According to HSE06@PBE, anti-Ruddlesden–Popper Ca4As2O (-1% [001] uniaxial strain) has a calculated bandgap of 2.02 eV.
According to GGA-PBE, NaEuCd2 (P4/mmm) has a density of states at the Fermi level of 0.894 states/eV per atom, a degree of spin polarisation around E_F of 10.53 % and a largest single-site spin moment (m_max) of 6.624 Bohr magnetons.
At the GGA-PBEsol level, MgOsO3 (R-3) (remark: doubtful) shows a length of lattice vector a of 4.838 angstrom.
At the GGA-PBE level, CsCl-type ZrCu shows a volume per atom of 17.5 Å³/atom.